First-principles data

We ran r2SCAN+rVV10 on fluorinated anatase-phase TiO₂(001) with 4.7 nm⁻² of terminal F, after replacing 2.3 nm⁻² O by 2 F each (1.28 nm² cell) (remark: a rebuilt layer, which a real surface needn't reach; from a provisional projection) and found that its F-Ti ICOHP (avg.), added F attached to 2 Ti is -3.27 eV and its ICOBI-derived mean bond order of F–Ti bonds formed by added F having 2 Ti in the first coordination shell is 0.39. We ran r2SCAN + a Boltzmann size-effect model on orthorhombic CoYSi₂ (space group Cmcm) ((101) top surface, current along [10-1], single crystal with fully diffuse surfaces) (remark: not checked against measurements; its bulk resistivity comes from a calculation that missed its lab check) and found that its square-wire resistivity at 295 K and 5 nm linewidth is 33.1 μΩ·cm, its square-wire resistivity at 295 K and 10 nm linewidth is 25.2 μΩ·cm and its square-wire resistivity at 295 K and 20 nm linewidth is 21.4 μΩ·cm. We ran DD-PBE0 on r2SCAN geometries on interstitial Co in amorphous Y₂Si₂O₇ (mean over cells' lowest sites) (remark: not checked against measurements; a learned potential made the glass) and found that its transition level ε(3+/2+) measured from the VBM is 1.41 eV, its transition level ε(2+/+) measured from the VBM is 4.81 eV and its transition level ε(+/-) measured from the VBM is 5.42 eV. When the O–Zr complex (Oᵢ–Zr_Hf) in baddeleyite-type hafnium(IV) oxide (charge -1, spin 1/2, about C1 symmetry, nucleus: O with 2 Hf at 2.04 to 2.14 Å and 1 Zr at 2.06 Å, 2.52 Å from the atom with the most spin) is calculated with r2SCAN on HSE06 geometries (remark: this charge is never the stable one; in a test radical the isotropic part was over 25% off the all-electron value), the isotropic ¹⁷O HFCC is -9.64 MHz and the uniaxial hyperfine constant b of the oxygen-17 nucleus (A∥ = a + 2b) is -6.53 MHz. When polar orthorhombic (Pca21) HfO₂ with Sr on 6.25% of the cation sites and W on 6.25% of the cation sites (stress-free, one quasi-random Hf28Sr2W2O64 cell, uniform polarization reversal with oxygen crossing the cation planes, through Pbcm) is calculated with GGA-PBEsol (remark: not checked against measurements), the polarization switching barrier is 143.5 meV per formula unit, the reaction energy of polarization switching, E_final − E_initial, without dopant rearrangement is 0.7 meV per formula unit and the P_s = ΔP/2 along the c axis is 68.5 μC cm⁻². We ran binary-encounter-Bethe (BEB) theory on G0W0 levels//ωB97X-D3(BJ) on gaseous ZnH (name: zinc monohydride) (remark: this method missed its lab check) and found that its peak value of the total electron ionisation cross-section Q_ion is 4.12 Å². We ran HSE on Rh incorporated on the Al sublattice (RhAl) in α-aluminum(III) oxide (charge -2, spin 1, about C3 symmetry, nucleus: Al with 6 O at 1.91 to 1.93 Å, 2.66 Å from the atom with the most spin) and found that its ²⁷Al quadrupolar coupling constant is 1.65 MHz, its asymmetry parameter of the electric-field-gradient (EFG) tensor is 0.00, its Voronoi spin population of the atom is -0.004 electrons, its l = 0 projected spin population in the atom's PAW sphere is -0.001 electrons, its site-projected net spin of p character (PAW sphere) is -0.001 electrons and its d-orbital spin population in the atom's PAW sphere is -0.001 electrons. We ran RPBE//r2SCAN+rVV10 on the reaction Ge-H* + AlMe3 → Ge-AlMe2* + CH4 (ligand exchange on a hydrogen-ended surface) on H-passivated Ge(111), one H per top Ge (1.25 nm² cell) (remark: not checked against measurements) and found that its surface reaction barrier from the adsorbed reactant, E_act is 0.97 eV, its ΔE_TS with reactants at infinite separation as reference is 1.09 eV, its energy barrier of the reverse surface reaction, from adsorbed products is 1.54 eV and its energetic span δE, max(E_j − E_i) with state j after state i, desorption included is 1.09 eV. When an ordered monolayer of the sulfonic acid C12H26O3S (R-SO3H → RSO3* + ½ H2, R = dodecyl) on pristine Al(111) (4.15 molecules per nm², 2 per cell) is calculated with r2SCAN+rVV10 on rev-vdW-DF2 geometries (remark: not checked against measurements), the substrate work function before coating is 4.15 eV. We ran rev-vdW-DF2 on SiH₃* on iPr-DAD-precovered Si-terminated CoSi₂(111) (0.7 iPr-DAD per nm²) (1.49 nm² cell, iPr-dad: 1,4-diisopropyl-1,4-diazabutadiene) (remark: this method missed its lab check on clean surfaces; the clean surface's cell may differ in width) and found that its coverage-induced change in adsorption energy from the clean surface (positive if weaker) is -0.10 eV. We ran rev-vdW-DF2 on the reaction Ni(cyclo[CCHCHCHCH])(NO)* → Ni(NO)* + cyclo[CCHCHCHCH]* on Ni/Si-terminated NiSi(010) (axes b < a < c) (remark: this method missed its lab check; an adsorbate's ring lies on the surface, and has nearly left its metal) and found that its activation energy (E_a) relative to the adsorbed reactant state is 0.11 eV. We ran r²SCAN on GaAlAs2 (P-4m2) with Se on 3.12% of the As sites (6.8×10²⁰ cm⁻³) (ordered alloy, periodic array of neutral dopants, at the undoped r2SCAN lattice, no spin-orbit coupling) (remark: not checked against measurements) and found that its height of the Fermi level above the conduction band bottom for rigid-band doping of the pure crystal to the same free-electron density is 0.440 eV and its rigid-band DOS at E_F of the host at the same n-type carrier concentration is 5e+21 per eV per cm³. We ran r2SCAN+rVV10 on a shorted parallel-plate capacitor made of (0001)-oriented WZ Al₀.₈₆Sc₀.₁₄N and (111)-oriented, nitrogen-terminated NbN electrodes (8 cation planes thick, ordered alloy with zigzag chains of the rarer cation, rock-salt NbN strained to fit the film, single domain, planes counted from the interface that the polarization points away from) (remark: not checked against measurements; an electrode reconstructed; an interface reacted) and found that its electronic density of states D(E_F) in cation layer 7 is 0.00067 per eV per cation and its electronic density of states D(E_F) in cation layer 8 is 0.0032 per eV per cation. When interstitial F (Fᵢ) in cubic columbium (space group Im3̄m) (most stable site, F next to 6 Nb, F taken from F2 gas) is calculated with r2SCAN+rVV10 on rescaled r2SCAN geometries (remark: not checked against measurements), the dissolution energy neglecting zero-point vibrations is -2.41 eV and the energy of solution corrected for zero-point vibrations using r2SCAN frequencies is -2.38 eV. We ran r2SCAN ΔSCF on r2SCAN+rVV10 geometries on a surface Zn atom (bonded to 3 O, and to Cl of the adsorbate; 1.3 Å below the adsorbate-free surface's top heavy atom; one of 2 alike) beside reacted TaCl5 (split into Cl4Ta (on O and Zn) and Cl (on Zn)) on hydroxylated wurtzite ZnO(0001), with 5.6 bridging OH per nm² (coverage 0.92 per nm²) (remark: its lab check passed, but had no case like this; the slab has an unscreened polarization field; other products may be lower) and found that its final-state contribution to the Zn 2p3/2 core-level shift relative to the substrate peak is 0.02 eV. When an O atom (bonded to 1 In and 2 Ga; 3.88 Å from the defect) at an O vacancy (charge +2; the missing O was bonded to 4 In; nearest metals In at 2.0 Å, In at 2.3 Å, In at 2.3 Å, In at 2.4 Å and Ga at 3.8 Å) in amorphous 2:3:1 indium-gallium-zinc oxide is calculated with LAK on r2SCAN geometries (remark: such values missed their lab check; a learned potential made the glass; includes a lasting rearrangement of the glass), the C_Q (e²qQ/h) of ¹⁷O is 5.06 MHz.